Calculated properties

r²SCAN run on Sn₄Rh₃Sr₂ [Fmmm, orthorhombic] finished: density of states at the Fermi level = 0.45 per eV per atom
r2SCAN+rVV10 run on SrRb₃Cs₂Br₆ [C2/m, monoclinic] finished: density of states at the Fermi level = 0.23 per eV per atom
r²SCAN run on La3CoAl3Sn2 [P-62m] finished: density of states at the Fermi level = 0.41 per eV per atom
r²SCAN run on Sc₄SiAsS₂ [P2/m, monoclinic] finished: density of states at the Fermi level = 0.23 per eV per atom
r²SCAN run on Ir₇La₄Ge₆ [Im3̄m, cubic] finished: density of states at the Fermi level = 0.43 per eV per atom
r²SCAN run on InPt₄Sc₂Ge [Amm2, orthorhombic] finished: density of states at the Fermi level = 0.32 per eV per atom
r²SCAN run on Al₂AuPd₂ [Cmc2₁, orthorhombic] finished: density of states at the Fermi level = 0.32 per eV per atom
r²SCAN run on LaYMgZn [F-43m] finished: density of states at the Fermi level = 1.10 per eV per atom